Computed values

tetragonal Ruddlesden-Popper Hf2Sr3O7
functional: r2SCAN meta-GGA
frequency of the most intense IR-active phonon: 601 cm^-1
integrated intensity of the strongest infrared absorption band: 3379 km/mol
total IR intensity: 12189 km/mol
max. polar LO freq.: 752 cm^-1

titanium(IV) carbonate [P21/c]
functional: r2SCAN meta-GGA
frequency of the most intense IR-active phonon: 1431 cm^-1
integrated intensity of the strongest infrared absorption band: 5482 km/mol
total IR intensity: 19970 km/mol
max. polar LO freq.: 1656 cm^-1

barium sulphite [Pm]
functional: r2SCAN meta-GGA
frequency of the most intense IR-active phonon: 900 cm^-1
integrated intensity of the strongest infrared absorption band: 829 km/mol
total IR intensity: 2446 km/mol
max. polar LO freq.: 992 cm^-1

cadmium aluminum molybdenum oxide Cd4Al6MoO16 [I-43m]
functional: r2SCAN meta-GGA
frequency of the most intense IR-active phonon: 835 cm^-1
integrated intensity of the strongest infrared absorption band: 5774 km/mol
total IR intensity: 16535 km/mol
max. polar LO freq.: 947 cm^-1

Hg2CuBS4 [I-4]
functional: r2SCAN meta-GGA
frequency of the most intense IR-active phonon: 573 cm^-1
integrated intensity of the strongest infrared absorption band: 1361 km/mol
total IR intensity: 2929 km/mol
max. polar LO freq.: 613 cm^-1

barium rhenium hydride [P63/mmc]
functional: r2SCAN meta-GGA
frequency of the most intense IR-active phonon: 1866 cm^-1
integrated intensity of the strongest infrared absorption band: 1654 km/mol
total IR intensity: 5166 km/mol
max. polar LO freq.: 2095 cm^-1

samarium calcium oxoborate [Cm]
functional: r2SCAN meta-GGA
frequency of the most intense IR-active phonon: 1255 cm^-1
integrated intensity of the strongest infrared absorption band: 3149 km/mol
total IR intensity: 13420 km/mol
max. polar LO freq.: 1360 cm^-1

sodium gallium chromium oxide NaGaCr2O8 [C2/m]
functional: r2SCAN meta-GGA
frequency of the most intense IR-active phonon: 840 cm^-1
integrated intensity of the strongest infrared absorption band: 2579 km/mol
total IR intensity: 7923 km/mol
max. polar LO freq.: 1067 cm^-1

sodalite (Al3Na4Si3O12Cl)
functional: r2SCAN meta-GGA
frequency of the most intense IR-active phonon: 970 cm^-1
integrated intensity of the strongest infrared absorption band: 3987 km/mol
total IR intensity: 12506 km/mol
max. polar LO freq.: 1071 cm^-1

Hf2Pd2InSb [I-42d]
functional: r2SCAN meta-GGA
frequency of the most intense IR-active phonon: 187 cm^-1
integrated intensity of the strongest infrared absorption band: 439 km/mol
total IR intensity: 951 km/mol
max. polar LO freq.: 202 cm^-1

MnPO3F·2H2O [P-1]
functional: r²SCAN+U+rVV10 and HSE06
frequency of the most intense IR-active phonon: 3338 cm^-1
integrated intensity of the strongest infrared absorption band: 1431 km/mol
total IR intensity: 8397 km/mol
max. polar LO freq.: 3672 cm^-1

zinc tantalum oxide Zn2Ta2O7 [C2/c]
functional: r2SCAN meta-GGA
frequency of the most intense IR-active phonon: 606 cm^-1
integrated intensity of the strongest infrared absorption band: 1899 km/mol
total IR intensity: 9885 km/mol
max. polar LO freq.: 968 cm^-1